Calculated properties

Formula & Space group & System & Method & Remark & Result \\
\hline
Mg5Se4Te & I-4m2 & - & DFT-PBE & - & electron effective mass m* 0.19 m₀ \\
Hf3W3Sb2 & R32 & - & DFT-r2SCAN & - & cell volume per atom 18.6 Å³ per atom \\
GeSi2O6 & No. 21 & at 12 GPa & DFT-PBEsol & - & cell length a 5.006 Å; b-axis length 8.364 Å; unit-cell edge length c 5.690 Å; calculated density 3.134 g cm⁻³; average nearest-neighbor distance 1.603 Å; minimum first-shell coordination distance d_min of Si 1.583 Å \\
ordered Mg0.75Zn0.25O & No. 166 & uniaxial [11-20] strain of +0.5% & MACE-MPA-0 (machine-learned potential) & - & lowest optical-branch frequency at the BZ center (negative for an imaginary mode) 112.8 cm^-1 \\
In5GaSe6 & - & free-standing 2D crystal, biaxial strain ε∥ = +1.2% & rVV10 & - & VBM depth below vacuum 5.97 eV \\
AgAuS & No. 63 & - & PBEsol+D3 & without LO-TO splitting & highest Γ-point phonon frequency 273 cm^-1 \\
TaHfN & No. 157 & - & DFT-r2SCAN & - & ΔHf -1.25 eV atom⁻¹ \\
LuVO3 & No. 221 & in the LaVO3 lattice & DFT-PBEsol & doubtful & net magnetic moment μ 0.15 μB/atom \\